Relaxed structures from a DFT study of these cases:
- Fe on Ga's site with added H near the interface of amorphous SiO2 on amorphous InGaZnO4
- Fe on Ga's site near the interface of amorphous SiO2 on amorphous InGaZnO4

They can include metastable forms and reference structures, such as a clean host or a free molecule. Learned potentials proposed many of the starting structures, and made any amorphous part.

A periodic cell (FeGa19HIn20O150Si35Zn20, charge +2, net moment 4 μB), relaxed in r2SCAN:
246
Lattice="11 0 0 0 11 0 0 0 26.3236" pbc="T T T"
O 6.884 4.543 0.002
Si 9.328 10.092 0.115
O 4.729 10.278 0.111
O 7.634 9.973 0.196
O 6.731 1.896 0.425
O 9.782 0.549 0.515
O 1.554 7.465 0.512
Zn 8.859 2.154 0.565
O 4.648 3.746 0.579
Zn 0.447 5.783 0.568
Ga 6.28 0.157 0.721
O 2.136 2.508 0.722
O 2.067 10.404 0.81
In 5.404 5.803 0.905
O 9.542 6.02 0.989
O 6.623 7.488 1.159
O 10.012 9.026 1.167
Zn 3.018 3.876 1.94
In 8.619 7.578 1.867
Ga 0.916 8.735 1.862
In 1.862 1.002 2.169
O 9.103 3.23 2.163
O 1.079 4.745 2.207
O 6.043 10.817 2.498
Zn 4.591 9.403 2.63
O 4.313 5.426 2.679
O 2.709 8.466 2.822
Ga 10.721 3.623 2.879
O 10.986 7.486 3.086
O 0.709 10.256 3.143
O 6.036 2.87 3.205
O 3.485 10.949 3.316
O 0.515 2.056 3.415
Zn 7.878 2.47 3.377
O 3.172 2.561 3.425
Zn 3.674 7.012 3.723
O 8.171 8.563 3.659
Ga 5.563 4.541 3.78
Zn 7.411 10.309 3.825
O 7.027 5.655 3.911
Zn 0.832 5.923 3.872
In 5.013 1.234 3.977
Ga 2.235 9.841 4.129
O 8.546 0.859 4.222
O 5.134 8.267 4.231
O 10.377 4.53 4.538
In 10.618 0.612 4.655
Zn 6.847 7.444 4.806
In 9.978 8.18 4.767
O 2.426 6.157 4.96
Ga 2.494 2.198 5.107
In 8.422 4.958 5.347
O 6.198 10.952 5.281
O 1.704 0.552 5.409
O 4.782 4.616 5.458
O 7.288 3.216 5.679
O 2.629 9.03 5.701
O 10.45 9.864 5.782
O 4.194 1.867 5.886
O 8.616 6.965 5.858
Zn 5.055 9.383 5.904
O 0.223 7.032 6.126
Ga 3.137 4.941 6.249
In 7.865 1.223 6.338
O 10.042 1.838 6.344
O 1.826 3.543 6.267
Zn 10.811 3.627 6.357
Ga 1.945 7.52 6.5
Ga 5.659 3.553 6.735
O 6.205 7.992 6.881
In 1.956 10.476 7.242
O 9.388 4.812 7.372
O 3.199 6.419 7.414
Ga 10.009 6.649 7.49
Ga 4.474 0.967 7.591
O 6.08 1.872 7.613
Zn 9.946 9.865 7.643
O 4.265 10.135 7.552
O 8.047 10.537 7.637
O 6.447 4.971 7.806
O 3.932 3.881 7.852
Zn 5.232 6.631 7.921
Ga 7.494 8.78 7.922
O 2.728 1.22 8.229
O 1.647 8.589 8.192
O 9.209 8.121 8.303
Zn 10.288 1.635 8.364
Ga 2.33 2.995 8.375
O 8.442 2.291 8.502
O 0.28 10.967 8.467
Ga 7.927 4.108 8.64
O 0.505 3.224 8.717
O 0.429 6.133 8.744
Ga 6.795 1.521 9.37
In 2.329 6.954 9.416
O 4.433 7.58 9.516
Ga 10.818 4.676 9.646
O 5.038 0.693 9.684
Zn 4.785 4.035 9.72
O 6.862 8.908 9.71
In 4.734 9.604 9.689
O 6.591 3.358 9.983
O 8.979 4.919 10.04
Zn 0.914 9.616 9.964
O 3.082 3.029 10.188
H 6.716 7.534 10.392
O 3.603 5.516 10.584
O 2.826 10.098 10.696
O 7.617 0.72 10.813
In 3.12 1.109 10.882
O 6.56 6.638 10.883
In 8.355 9.767 10.909
O 10.33 10.338 10.874
O 1.436 7.981 11.103
O 0.608 4.952 11.306
O 9.761 2.503 11.438
Fe 8.14 5.833 11.423
Ga 4.743 6.729 11.441
Zn 2.437 4.229 11.539
O 9.109 7.255 11.633
In 7.737 2.581 11.845
Ga 10.595 0.896 11.859
O 1.286 1.617 11.958
O 4.726 8.514 12.06
O 5.727 2.493 12.434
In 0.298 6.854 12.424
O 7.51 4.633 12.518
Zn 10.702 3.775 12.594
In 2.716 9.017 12.734
O 7.615 9.434 12.831
O 3.615 0.983 12.965
O 4.585 5.682 13.112
O 9.898 0.034 13.417
O 2.24 6.865 13.421
Si 5.078 1.434 13.531
O 2.465 4.149 13.466
Ga 5.761 9.152 13.541
O 10.219 5.464 13.595
Zn 8.566 7.926 13.613
O 5.962 0.075 13.652
O 10.461 8.379 13.669
O 1.363 10.225 13.757
Zn 7.914 0.153 13.908
Si 3.126 5.595 13.934
In 1.936 1.923 13.996
O 8.212 2.095 14.013
In 5.839 4.092 13.986
O 10.88 2.638 14.126
Si 10.837 9.889 14.149
O 6.65 7.699 14.372
O 4.077 9.195 14.514
O 4.943 2.396 14.8
Si 9.488 2.532 14.964
Si 9.789 5.434 15.169
O 8.677 6.636 15.358
O 9.116 4.014 15.511
O 6.437 5.216 15.499
O 3.464 5.605 15.506
Si 7.017 6.678 15.598
O 10.354 9.993 15.702
O 2.089 1.97 15.967
O 0.072 5.678 16.094
Si 4.057 9.655 16.095
O 9.738 1.527 16.195
O 5.386 10.558 16.262
O 7.891 10.773 16.383
O 2.743 10.478 16.508
Si 9.502 10.994 16.65
Si 3.597 5.079 17.049
O 6.657 7.331 17.018
Si 2.459 0.963 17.149
O 4.41 3.706 17.062
O 4.243 8.41 17.088
Si 6.513 0.161 17.229
O 6.305 1.756 17.382
O 2.089 4.918 17.624
Si 0.579 5.5 17.621
Si 5.28 7.457 17.882
O 3.777 1.386 18.009
Si 4.958 2.491 17.955
O 4.468 6.072 17.988
O 1.24 0.888 18.203
O 9.883 10.753 18.182
O 0.569 6.989 18.256
O 10.572 4.54 18.451
O 6.512 10.489 18.696
Si 10.893 0.702 19.05
O 10.058 2.071 19.259
O 5.781 8.046 19.309
O 5.355 3.059 19.422
O 2.606 8.086 19.576
Si 10.333 3.58 19.739
Si 1.154 7.375 19.704
Si 5.893 9.577 19.884
O 4.357 9.938 20.271
O 3.13 4.015 20.409
O 0.243 0.034 20.465
O 0.169 8.4 20.472
O 0.66 3.507 20.647
O 1.331 6.02 20.556
Si 4.707 3.841 20.668
O 9.116 4.128 20.683
Si 3.338 8.817 20.832
O 5.284 5.348 20.861
Si 1.777 4.566 21.073
O 6.729 9.759 21.245
Si 0.611 9.721 21.318
O 4.059 7.655 21.722
O 2.191 9.591 21.668
O 4.948 3.007 22.031
Si 5.021 6.399 22.063
Si 8.823 3.971 22.267
O 6.48 6.962 22.432
O 7.534 3.044 22.523
O 1.927 4.688 22.673
O 10.847 9.796 22.719
Si 6.761 10.366 22.768
O 6.08 0.831 22.851
O 8.904 8.04 22.871
Si 6.108 2.428 22.989
O 10.163 3.422 22.986
O 8.545 5.407 23.038
O 8.343 10.608 23.08
Si 7.854 6.882 23.232
O 4.374 5.559 23.322
Si 9.446 9.483 23.41
O 6.091 9.385 23.846
Si 2.925 5.042 23.878
O 5.781 2.869 24.523
Si 10.571 3.422 24.556
O 2.356 6.324 24.713
O 0.735 2.33 24.808
O 2.971 3.683 24.786
O 7.574 6.919 24.845
O 9.709 9.468 24.998
O 2.989 0.907 25.149
O 2.83 9.07 25.073
O 10.904 4.906 25.175
O 9.128 3.151 25.298
Si 2.241 2.358 25.42
In 8.709 5.254 25.613
In 6.185 8.448 25.626
Si 2.748 7.553 25.691
Si 3.136 10.453 25.902
Si 5.952 3.206 26.091
O 4.305 7.269 26.173

A periodic cell (FeGa19HIn20O150Si35Zn20, charge +2, net moment 4 μB), relaxed in r2SCAN:
246
Lattice="11 0 0 0 11 0 0 0 26.3236" pbc="T T T"
O 6.888 4.547 0.026
Si 9.33 10.09 0.12
O 4.728 10.283 0.124
O 7.635 9.973 0.191
O 6.728 1.899 0.421
O 9.781 0.551 0.506
O 1.556 7.467 0.521
Zn 8.858 2.155 0.572
O 4.644 3.753 0.585
Zn 0.447 5.786 0.582
Ga 6.287 0.159 0.725
O 2.137 2.506 0.729
O 2.064 10.402 0.815
In 5.408 5.811 0.914
O 9.542 6.025 1.003
O 6.625 7.499 1.175
O 10.011 9.032 1.183
Zn 3.029 3.875 1.944
In 8.622 7.582 1.888
Ga 0.931 8.738 1.871
In 1.878 1 2.18
O 9.115 3.214 2.178
O 1.091 4.739 2.21
O 6.07 10.816 2.502
Zn 4.617 9.4 2.634
O 4.334 5.425 2.689
O 2.731 8.464 2.825
Ga 10.737 3.611 2.884
O 0.008 7.481 3.092
O 6.065 2.869 3.205
O 0.734 10.255 3.152
O 3.507 10.95 3.308
O 0.534 2.049 3.433
Zn 7.904 2.444 3.408
O 3.197 2.565 3.432
Zn 3.703 7.015 3.731
O 8.199 8.552 3.697
Ga 5.587 4.538 3.783
Zn 7.417 10.293 3.847
O 7.047 5.66 3.934
Zn 0.857 5.915 3.878
In 5.033 1.234 3.975
Ga 2.265 9.839 4.135
O 8.582 0.824 4.236
O 5.163 8.267 4.231
O 10.392 4.526 4.534
In 10.655 0.587 4.676
Zn 6.865 7.441 4.847
In 10.015 8.17 4.782
O 2.456 6.155 4.962
Ga 2.53 2.208 5.118
O 6.193 10.949 5.281
O 1.76 0.556 5.41
In 8.437 4.945 5.351
O 4.804 4.61 5.459
O 7.31 3.186 5.674
O 2.692 9.021 5.7
O 10.64 9.81 5.8
O 4.239 1.895 5.903
O 8.664 6.956 5.895
Zn 5.063 9.373 5.917
O 0.261 6.995 6.131
In 7.89 1.205 6.346
O 10.082 1.821 6.348
O 1.853 3.547 6.279
Zn 10.84 3.609 6.335
Ga 3.169 4.946 6.259
Ga 1.978 7.517 6.495
Ga 5.662 3.512 6.724
O 6.234 7.972 6.879
In 1.984 10.463 7.236
O 9.415 4.765 7.344
O 3.229 6.419 7.425
O 8.188 10.44 7.44
Ga 10.028 6.604 7.473
Ga 4.489 0.965 7.608
O 6.11 1.839 7.635
Zn 10.032 9.78 7.64
O 4.283 10.135 7.571
O 6.482 4.937 7.775
O 3.956 3.878 7.866
Ga 7.524 8.778 7.921
Zn 5.29 6.618 7.958
O 2.74 1.22 8.229
O 1.661 8.573 8.182
Zn 10.311 1.601 8.354
Ga 2.347 2.996 8.38
O 9.231 8.048 8.385
O 8.452 2.229 8.511
O 0.317 10.942 8.48
Ga 7.95 4.057 8.599
O 0.522 3.195 8.735
O 0.42 6.116 8.774
Ga 6.779 1.518 9.423
In 2.344 6.953 9.411
O 4.467 7.579 9.534
O 6.867 9.158 9.613
O 5.025 0.724 9.716
Zn 4.79 4.05 9.736
Ga 10.824 4.635 9.661
In 4.776 9.611 9.704
O 6.601 3.363 9.984
O 8.977 4.86 10
Zn 0.933 9.649 9.986
O 3.082 3.045 10.2
H 9.445 7.432 10.206
O 3.592 5.533 10.598
O 2.848 10.102 10.716
O 7.62 0.752 10.89
In 3.126 1.12 10.886
O 6.542 6.478 10.881
In 8.322 9.762 10.943
O 10.306 10.363 10.861
O 1.437 8 11.09
O 9.24 7.339 11.168
O 0.592 4.973 11.328
Fe 8.039 5.822 11.307
O 9.773 2.557 11.435
Ga 4.78 6.752 11.412
Zn 2.428 4.253 11.544
Ga 10.585 0.932 11.815
In 7.747 2.653 11.834
O 1.284 1.619 11.957
O 4.748 8.52 12.084
O 5.738 2.555 12.444
In 0.274 6.893 12.398
Zn 10.663 3.84 12.618
O 7.578 4.709 12.551
In 2.723 9.016 12.729
O 7.614 9.394 12.875
O 3.619 1.046 12.972
O 4.567 5.728 13.136
O 9.898 0.091 13.393
O 2.204 6.894 13.434
Si 5.087 1.481 13.533
O 2.453 4.181 13.475
O 5.964 0.109 13.623
O 10.138 5.566 13.589
O 10.396 8.424 13.605
Ga 5.745 9.177 13.571
O 1.352 10.211 13.75
Zn 7.907 0.216 13.806
Si 3.106 5.632 13.946
In 1.932 1.981 13.982
O 8.213 2.143 13.993
In 5.819 4.146 13.976
Zn 8.549 8.115 13.986
O 10.879 2.708 14.14
Si 10.818 9.924 14.11
O 4.058 9.235 14.521
O 6.63 7.811 14.564
O 4.968 2.432 14.81
Si 9.479 2.566 14.959
Si 9.762 5.47 15.179
O 9.094 4.046 15.509
O 6.417 5.238 15.511
O 3.431 5.639 15.524
O 8.655 6.667 15.467
Si 6.982 6.688 15.706
O 10.276 9.985 15.653
O 2.093 1.975 15.953
O 0.061 5.694 16.086
Si 4.05 9.681 16.106
O 9.724 1.536 16.17
O 5.365 10.606 16.26
O 7.868 10.781 16.427
O 2.73 10.486 16.541
Si 9.477 0.008 16.637
O 4.41 3.743 17.067
Si 3.56 5.095 17.061
O 4.271 8.429 17.082
Si 6.488 0.185 17.248
Si 2.458 0.988 17.15
O 6.647 7.258 17.162
O 6.304 1.784 17.401
O 2.052 4.887 17.62
Si 0.558 5.505 17.62
Si 5.234 7.462 17.947
O 3.777 1.417 18.005
Si 4.955 2.525 17.959
O 4.378 6.102 18.033
O 1.243 0.942 18.208
O 9.911 10.763 18.153
O 0.581 6.996 18.252
O 10.535 4.561 18.45
O 6.455 10.504 18.712
Si 10.893 0.723 19.04
O 10.042 2.083 19.251
O 5.348 3.09 19.428
O 5.709 8.073 19.371
O 2.596 8.116 19.592
Si 10.311 3.593 19.737
Si 1.15 7.389 19.706
Si 5.85 9.611 19.92
O 4.322 9.981 20.328
O 0.236 0.043 20.45
O 3.114 4.013 20.419
O 0.15 8.407 20.465
O 0.64 3.527 20.64
O 1.333 6.034 20.556
Si 4.693 3.859 20.677
O 9.097 4.132 20.688
O 5.253 5.373 20.866
Si 3.312 8.839 20.865
Si 1.763 4.576 21.077
Si 0.58 9.73 21.314
O 6.71 9.792 21.265
O 2.152 9.595 21.695
O 4.031 7.673 21.753
O 4.947 3.025 22.036
Si 4.997 6.416 22.077
Si 8.813 3.975 22.275
O 6.46 6.972 22.444
O 7.531 3.039 22.53
O 1.911 4.697 22.678
O 10.801 9.819 22.703
Si 6.732 10.379 22.797
O 6.053 0.844 22.884
O 8.88 8.046 22.878
Si 6.098 2.442 23.001
O 10.157 3.433 22.993
O 8.527 5.412 23.039
O 8.31 10.613 23.128
Si 7.836 6.884 23.24
O 4.358 5.562 23.33
Si 9.421 9.487 23.424
Si 2.91 5.044 23.885
O 6.052 9.388 23.859
O 5.778 2.901 24.53
Si 10.565 3.429 24.564
O 2.347 6.326 24.723
O 0.727 2.334 24.816
O 2.961 3.683 24.789
O 7.56 6.918 24.854
O 9.716 9.454 25.007
O 2.832 9.071 25.08
O 2.984 0.906 25.154
O 10.899 4.912 25.184
O 9.121 3.159 25.305
Si 2.234 2.358 25.427
In 8.707 5.261 25.627
In 6.18 8.453 25.638
Si 2.748 7.554 25.699
Si 3.136 10.454 25.909
Si 5.951 3.215 26.102
O 4.306 7.269 26.178

A periodic cell (FeGa19HIn20O150Si35Zn20, charge +2, net moment 4 μB), relaxed in r2SCAN:
246
Lattice="11 0 0 0 11 0 0 0 26.3236" pbc="T T T"
Si 9.329 10.097 0.12
O 4.731 10.28 0.125
O 7.636 9.979 0.204
O 6.731 1.899 0.414
O 9.787 0.558 0.496
O 1.565 7.471 0.516
Zn 8.852 2.155 0.57
O 4.654 3.752 0.581
Zn 0.46 5.792 0.568
Ga 6.282 0.163 0.729
O 2.15 2.508 0.734
O 2.066 10.408 0.816
In 5.416 5.806 0.912
O 9.556 6.022 1.001
O 6.647 7.483 1.159
O 10.019 9.041 1.175
Zn 3.019 3.885 1.95
In 8.64 7.583 1.883
Ga 0.925 8.748 1.865
In 1.866 1.008 2.182
O 9.089 3.228 2.167
O 1.084 4.747 2.199
O 6.048 10.829 2.505
Zn 4.596 9.416 2.635
O 4.308 5.433 2.674
O 2.71 8.478 2.826
Ga 10.717 3.627 2.861
O 10.983 7.499 3.084
O 6.034 2.874 3.196
O 0.719 10.27 3.151
O 3.489 10.962 3.323
O 0.507 2.061 3.406
Zn 7.877 2.466 3.402
O 3.178 2.577 3.449
Zn 3.678 7.02 3.723
O 8.176 8.573 3.669
Ga 5.554 4.543 3.775
Zn 7.403 10.312 3.842
O 7.015 5.662 3.903
Zn 0.83 5.931 3.864
In 5.015 1.244 3.989
Ga 2.242 9.849 4.137
O 8.555 0.85 4.235
O 5.137 8.276 4.226
O 10.373 4.545 4.506
In 10.633 0.619 4.665
Zn 6.843 7.451 4.817
In 9.982 8.191 4.775
O 2.423 6.173 4.952
Ga 2.52 2.229 5.138
In 8.413 4.958 5.322
O 6.178 10.957 5.288
O 1.733 0.583 5.425
O 4.768 4.621 5.447
O 7.281 3.198 5.655
O 2.654 9.044 5.707
O 8.614 6.968 5.85
O 10.545 9.856 5.784
O 4.226 1.914 5.927
Zn 5.036 9.384 5.914
O 0.222 7.028 6.121
In 7.872 1.23 6.347
O 10.06 1.857 6.337
O 1.833 3.569 6.288
Zn 10.823 3.648 6.31
Ga 3.14 4.976 6.259
Ga 1.939 7.537 6.492
Ga 5.627 3.522 6.709
O 6.199 7.994 6.875
In 1.973 10.495 7.249
O 9.402 4.79 7.297
O 3.195 6.451 7.412
Ga 9.997 6.635 7.476
Ga 4.487 0.985 7.64
O 6.098 1.879 7.649
Zn 9.988 9.838 7.636
O 4.25 10.16 7.566
O 8.117 10.522 7.551
O 6.45 4.936 7.756
O 3.936 3.922 7.879
Ga 7.497 8.798 7.901
Zn 5.275 6.63 7.966
O 1.619 8.606 8.186
O 2.733 1.254 8.275
Zn 10.313 1.652 8.336
O 9.203 8.109 8.3
Ga 2.341 3.044 8.411
O 8.452 2.279 8.515
O 0.296 10.98 8.472
Ga 7.928 4.093 8.569
O 0.409 6.132 8.74
O 0.513 3.228 8.771
Ga 6.789 1.562 9.431
In 2.295 6.975 9.405
O 4.415 7.593 9.509
O 6.836 9.059 9.63
O 5.039 0.711 9.707
Zn 4.818 4.138 9.743
Ga 10.789 4.688 9.661
In 4.755 9.607 9.692
O 8.927 5.024 9.885
O 6.606 3.366 10.034
Zn 0.878 9.625 9.964
O 3.112 3.064 10.221
O 3.485 5.572 10.586
O 6.312 6.039 10.604
O 2.822 10.087 10.7
In 3.079 1.114 10.809
O 10.252 10.366 10.824
O 7.598 0.822 10.928
In 8.266 9.845 10.859
Fe 7.954 5.99 11.132
O 1.385 8.006 11.113
O 0.57 4.967 11.32
Ga 4.747 6.726 11.36
O 9.736 2.598 11.475
Zn 2.437 4.246 11.565
O 9.097 7.119 11.747
Ga 10.502 0.935 11.783
O 1.233 1.563 11.927
In 7.709 2.731 11.913
O 4.763 8.486 12.046
In 0.26 6.839 12.425
O 5.734 2.648 12.612
O 7.739 4.856 12.621
Zn 10.868 3.731 12.654
In 2.716 9.017 12.697
O 7.61 9.429 12.797
O 3.623 0.985 12.881
H 8.568 5.009 13.137
O 4.529 5.729 13.127
O 9.894 0.049 13.384
Si 5.049 1.436 13.532
O 2.369 4.262 13.472
O 2.178 6.975 13.488
Ga 5.776 9.151 13.521
O 5.967 0.098 13.604
Zn 8.568 7.933 13.601
O 10.2 5.422 13.655
O 10.465 8.402 13.656
Zn 7.915 0.2 13.792
O 1.36 10.276 13.785
Si 3.059 5.678 13.926
In 1.835 1.56 13.993
O 8.23 2.123 14.039
Si 10.813 9.908 14.138
O 10.901 2.582 14.165
In 5.479 4.088 14.258
O 6.686 7.723 14.4
O 4.086 9.23 14.486
O 4.785 2.256 14.881
Si 9.506 2.523 15.001
Si 9.821 5.431 15.244
O 8.712 6.639 15.411
O 6.519 5.207 15.482
O 3.498 5.601 15.495
O 9.168 4.003 15.583
Si 7.052 6.685 15.612
O 10.346 10.006 15.692
O 2.048 1.918 15.934
O 0.122 5.697 16.126
Si 4.077 9.657 16.078
O 9.731 1.517 16.234
O 5.404 10.556 16.262
O 7.898 10.749 16.441
O 2.763 10.47 16.513
Si 9.5 10.982 16.674
O 4.463 3.743 17.015
O 6.671 7.314 17.037
O 4.258 8.393 17.048
Si 2.461 0.959 17.142
Si 3.607 5.099 17.055
Si 6.517 0.167 17.241
O 6.315 1.769 17.366
O 2.115 4.906 17.641
Si 0.607 5.499 17.657
Si 4.973 2.513 17.932
Si 5.289 7.468 17.883
O 3.777 1.429 17.979
O 4.469 6.086 18.002
O 1.27 0.879 18.224
O 9.921 10.727 18.195
O 0.596 6.987 18.286
O 10.596 4.533 18.469
O 6.48 10.531 18.723
Si 10.917 0.688 19.062
O 10.08 2.059 19.262
O 5.773 8.074 19.305
O 5.355 3.092 19.396
O 2.617 8.089 19.607
Si 1.167 7.376 19.739
Si 10.349 3.565 19.752
Si 5.884 9.598 19.902
O 4.352 9.951 20.305
O 3.137 4.018 20.415
O 0.265 0.032 20.482
O 0.178 8.399 20.502
O 1.338 6.015 20.58
O 0.674 3.497 20.662
Si 4.716 3.851 20.663
O 9.127 4.112 20.687
O 5.288 5.358 20.863
Si 3.345 8.821 20.866
Si 1.787 4.559 21.092
Si 0.62 9.722 21.345
O 6.732 9.762 21.256
O 4.071 7.658 21.747
O 2.196 9.585 21.706
O 4.97 3.003 22.013
Si 5.032 6.399 22.077
Si 8.835 3.967 22.274
O 6.492 6.96 22.439
O 7.547 3.039 22.531
O 1.94 4.679 22.689
O 10.849 9.808 22.74
Si 6.764 10.367 22.782
O 6.083 0.832 22.861
O 8.912 8.043 22.866
Si 6.117 2.429 22.99
O 10.176 3.42 22.994
O 8.559 5.409 23.028
O 8.345 10.61 23.092
Si 7.87 6.88 23.233
O 4.387 5.549 23.329
Si 9.446 9.482 23.42
Si 2.937 5.039 23.892
O 6.094 9.384 23.857
O 5.779 2.881 24.518
Si 10.58 3.428 24.566
O 2.372 6.327 24.719
O 0.744 2.336 24.821
O 2.982 3.683 24.8
O 7.592 6.919 24.845
O 9.701 9.452 25.008
O 2.838 9.074 25.079
O 2.995 0.908 25.157
O 10.913 4.915 25.176
O 9.137 3.16 25.306
Si 2.25 2.359 25.433
In 8.719 5.258 25.629
In 6.203 8.448 25.637
Si 2.762 7.558 25.698
Si 3.14 10.455 25.912
Si 5.954 3.212 26.088
O 4.319 7.275 26.179
O 6.889 4.547 26.321

A periodic cell (FeGa19HIn20O150Si35Zn20, charge +2, net moment 4 μB), relaxed in r2SCAN:
246
Lattice="11 0 0 0 11 0 0 0 26.3236" pbc="T T T"
Si 9.333 10.102 0.118
O 4.742 10.299 0.1
O 7.639 9.989 0.193
O 6.743 1.92 0.412
O 9.79 0.562 0.501
O 1.562 7.488 0.511
Zn 8.877 2.169 0.559
O 4.661 3.765 0.588
Zn 0.461 5.802 0.573
Ga 6.291 0.182 0.706
O 2.165 2.519 0.733
O 2.084 10.42 0.808
In 5.415 5.822 0.912
O 9.554 6.041 0.988
O 6.629 7.511 1.169
O 10.018 9.045 1.178
In 8.627 7.589 1.874
Ga 0.934 8.749 1.864
Zn 3.04 3.889 1.957
O 9.124 3.262 2.145
In 1.891 1.013 2.177
O 1.106 4.76 2.202
O 6.059 10.838 2.481
Zn 4.621 9.413 2.626
O 4.341 5.434 2.692
O 2.741 8.476 2.815
Ga 10.745 3.637 2.868
O 0.02 7.497 3.088
O 0.746 10.269 3.142
O 6.067 2.883 3.206
Zn 7.909 2.473 3.347
O 3.511 10.964 3.316
O 0.521 2.059 3.384
O 3.204 2.582 3.46
Zn 3.71 7.027 3.728
O 8.201 8.565 3.671
Ga 5.594 4.552 3.791
Zn 7.43 10.304 3.786
O 7.059 5.662 3.921
Zn 0.868 5.933 3.873
In 5.039 1.248 3.973
Ga 2.269 9.842 4.124
O 8.583 0.85 4.171
O 5.17 8.281 4.219
O 10.408 4.544 4.526
In 10.659 0.621 4.645
Zn 6.875 7.449 4.829
In 10.012 8.181 4.774
O 2.465 6.165 4.961
Ga 2.571 2.22 5.158
O 6.217 10.952 5.247
O 1.753 0.588 5.421
In 8.45 4.957 5.355
O 4.829 4.626 5.476
O 7.322 3.205 5.683
O 2.689 9.037 5.692
O 10.572 9.859 5.76
O 4.282 1.902 5.93
O 8.656 6.967 5.862
Zn 5.071 9.386 5.904
O 0.259 7.027 6.133
In 7.864 1.19 6.255
O 10.042 1.879 6.303
O 1.872 3.567 6.293
Zn 10.856 3.667 6.34
Ga 3.19 4.963 6.264
Ga 1.983 7.528 6.49
Ga 5.7 3.536 6.748
O 6.242 7.996 6.858
In 2.035 10.488 7.236
O 9.424 4.806 7.359
O 3.243 6.436 7.416
Ga 10.037 6.648 7.499
O 8.165 10.534 7.49
O 6.202 1.849 7.645
Zn 10.024 9.836 7.615
O 4.301 10.168 7.552
Ga 4.541 0.997 7.657
O 6.503 4.948 7.821
O 3.986 3.88 7.882
Ga 7.53 8.823 7.887
Zn 5.329 6.644 7.975
O 2.768 1.248 8.244
Zn 10.38 1.623 8.24
O 1.684 8.597 8.172
O 9.236 8.131 8.297
Ga 2.367 3.024 8.406
O 0.342 10.965 8.45
O 8.596 2.302 8.725
O 0.542 3.232 8.747
Ga 7.984 4.112 8.676
O 0.45 6.138 8.764
Ga 6.851 1.5 9.432
In 2.363 6.963 9.396
O 4.467 7.602 9.513
O 6.849 9.139 9.581
O 5.048 0.739 9.686
Zn 4.839 4.056 9.742
Ga 10.84 4.687 9.687
In 4.779 9.623 9.698
Zn 0.922 9.615 9.923
O 6.623 3.338 10.013
O 9.013 4.892 10.067
O 3.099 3.049 10.229
H 9.435 2.336 10.341
O 3.639 5.547 10.548
O 2.845 10.102 10.694
O 10.278 10.25 10.825
O 7.617 0.706 10.922
In 3.126 1.118 10.87
O 6.53 6.392 10.851
In 8.302 9.641 10.932
O 1.427 8.008 11.064
O 9.708 2.413 11.289
O 0.634 4.985 11.334
Fe 8.025 5.806 11.427
Ga 4.81 6.769 11.387
Zn 2.529 4.314 11.54
O 9.013 7.298 11.664
Ga 10.55 0.792 11.795
O 1.236 1.469 11.927
In 7.633 2.609 11.925
O 4.739 8.534 12.054
In 0.179 6.943 12.322
O 5.594 2.52 12.419
O 7.501 4.621 12.622
In 2.709 9.013 12.698
O 7.569 9.439 12.877
O 3.568 0.928 12.979
Zn 0.278 4.002 12.984
O 4.484 5.741 13.118
O 9.866 0.022 13.39
O 2.151 7.014 13.442
Si 5.01 1.455 13.547
O 2.286 4.335 13.457
O 10.266 5.551 13.64
Zn 8.492 7.878 13.594
Ga 5.725 9.173 13.555
O 5.914 0.107 13.66
O 10.403 8.38 13.69
O 1.306 10.221 13.812
Zn 7.862 0.152 13.862
Si 3.028 5.735 13.941
In 1.754 1.401 14.009
O 8.171 2.082 13.985
O 10.824 2.524 14.02
In 5.715 4.156 13.985
Si 10.754 9.871 14.169
O 6.569 7.694 14.388
O 4.029 9.229 14.513
O 4.91 2.421 14.812
Si 9.453 2.532 14.909
Si 9.759 5.483 15.181
O 9.138 4.022 15.447
O 8.613 6.644 15.358
O 6.378 5.218 15.524
O 3.382 5.696 15.515
Si 6.952 6.682 15.612
O 10.287 10.014 15.715
O 2.023 1.935 15.901
O 0.01 5.728 16.143
Si 4.016 9.673 16.097
O 9.701 1.546 16.158
O 5.333 10.589 16.272
O 7.838 10.809 16.403
O 2.695 10.492 16.512
Si 9.442 0.03 16.658
O 4.347 3.756 17.03
Si 3.538 5.133 17.044
O 6.617 7.344 17.036
Si 2.409 0.988 17.136
O 4.205 8.432 17.09
Si 6.458 0.202 17.235
O 6.252 1.799 17.367
O 2.041 4.945 17.638
Si 0.536 5.537 17.657
Si 4.907 2.546 17.924
Si 5.24 7.484 17.894
O 3.723 1.441 17.979
O 4.415 6.105 18.001
O 1.194 0.934 18.192
O 9.841 10.798 18.186
O 0.543 7.023 18.295
O 10.531 4.573 18.481
O 6.459 10.541 18.707
Si 10.859 0.735 19.056
O 10.025 2.101 19.279
O 5.743 8.087 19.314
O 5.312 3.111 19.39
O 2.586 8.112 19.608
Si 1.135 7.401 19.74
Si 10.306 3.607 19.764
Si 5.861 9.616 19.894
O 4.33 9.976 20.297
O 3.108 4.039 20.426
O 0.233 0.056 20.458
O 0.149 8.425 20.506
O 1.311 6.044 20.587
O 0.641 3.529 20.658
Si 4.69 3.876 20.658
O 9.095 4.158 20.709
O 5.26 5.385 20.851
Si 3.32 8.848 20.861
Si 1.757 4.585 21.094
O 6.712 9.789 21.247
Si 0.594 9.755 21.334
O 4.053 7.689 21.746
O 2.171 9.622 21.694
O 4.963 3.033 22.01
Si 5.011 6.425 22.067
Si 8.819 3.989 22.295
O 6.478 6.971 22.433
O 7.539 3.052 22.548
O 1.912 4.697 22.693
O 10.824 9.848 22.728
Si 6.741 10.384 22.776
O 6.061 0.85 22.861
O 8.898 8.059 22.867
Si 6.101 2.448 22.99
O 10.17 3.444 22.995
O 8.54 5.424 23.068
O 8.32 10.623 23.101
Si 7.849 6.904 23.241
O 4.367 5.572 23.317
Si 9.431 9.502 23.419
O 6.07 9.395 23.845
Si 2.922 5.059 23.887
O 5.765 2.895 24.52
Si 10.584 3.446 24.565
O 2.361 6.346 24.716
O 0.744 2.353 24.824
O 2.979 3.704 24.798
O 7.572 6.951 24.853
O 9.707 9.465 25.004
O 2.997 0.926 25.145
O 2.841 9.088 25.069
O 10.917 4.931 25.179
O 9.138 3.178 25.3
Si 2.254 2.377 25.43
In 8.718 5.279 25.613
In 6.183 8.47 25.633
Si 2.757 7.574 25.693
Si 3.147 10.472 25.897
Si 5.958 3.23 26.086
O 4.312 7.286 26.178
O 6.889 4.569 26.313
